Calculated properties

BaBiO₃ (space group P1̄, #2), substitutional tin on the bismuth site (site 2 of 2), 1 in 6 by r2SCAN → density of states within about 0.4 eV of the Fermi energy 0.109 states/eV per atom